The recoil ejection of O from the surface of hydroxylated monoclinic HfO2(001) with 7.6 bridging OH per nm² (1.06 nm² slab at 0 K, O launched along the outward normal from 2.22 Å below the top atom, 3 bonds to substrate Hf) was studied in r2SCAN (remark: not checked against measurements), where its ΔE for removal of neutral O to infinity (all atoms frozen) equals 9.90 eV.